Calculated properties

[PBEsol on HSE06 geometries] rutile TiO₂, defect pair of titanium-site magnesium and the oxygen vacancy, charge -1, spin 1/2, about C1 symmetry, nucleus: Ti with 6 O at 1.97 to 2.05 Å, with the most spin (remark: not checked against measurements): e²qQ/h of ⁴⁷Ti = 6.12 MHz